Simulation summary

Q: What does r2SCAN give for ZnLaSi (No. 187) (remark: without LO-TO splitting)?
A: The highest zone-center phonon is 319 cm-1.